When Ba4MgS5 [R-3m] is calculated with PET-OMAD-S+D3(BJ) (machine-learned potential), the lowest optical phonon at the zone centre (negative if imaginary) is 47.96 cm⁻¹.